Simulation summary

| Formula | Case | Theory | Remark | ¹⁷O NMR quadrupolar coupling parameter C_Q [MHz] |
|---|---|---|---|---|
| Ga-Zn-O in the amorphous phase (Ga:Zn at. ratio 5:1) | O atom (bonded to 3 Ga; 3.36 Å from the defect) at an O vacancy holding one H (charge +1; as H on metal; the missing O was bonded to 3 Ga; nearest metals Ga at 1.7 Å, Ga at 1.8 Å, Ga at 2.6 Å, Ga at 3.3 Å and Ga at 3.4 Å) | LAK on r2SCAN geometries | such values missed their lab check; a learned potential made the glass; includes a lasting rearrangement of the glass | 6.23 |